cubic CuAu (#221) by SCAN+rVV10 => electronic DOS in a window of about ±0.2 eV centered on the Fermi energy 0.273 states/eV per atom, mean magnitude of the group velocity on the Fermi surface 12.94 10⁵ m/s
cubic GaAlY6N2 (#225), [110], [001] shear strain component = +4.5% by HSE06 => electronic DOS in a window of about ±0.2 eV centered on the Fermi energy 0.343 states/eV per atom, ΔE vs. the undeformed cell 9.552 meV per atom, shear stress τ 3.170 GPa
monoclinic Ta2Se3 (#11), biaxially strained by -2.4% in the (100) plane by HSE12s+SOC => electronic DOS in a window of about ±0.2 eV centered on the Fermi energy 0.271 states/eV per atom
tetragonal MgPtLa2N (#123) by MS-B86bl => electronic DOS in a window of about ±0.2 eV centered on the Fermi energy 0.486 states/eV per atom